DFT results

r2SCAN+rVV10 gives wz-Al₀.₇₅Sc₀.₂₅N with a cation-site B concentration of 2.08% (zero stress, one Al₃₅Sc₁₂BN₄₈ special quasirandom structure (SQS)) a theoretical density of 3.375 g cm⁻³, an effective IR-active phonon frequency for E ⊥ c of 620 1/cm and an effective frequency of polar phonons polarised along c of 516 1/cm.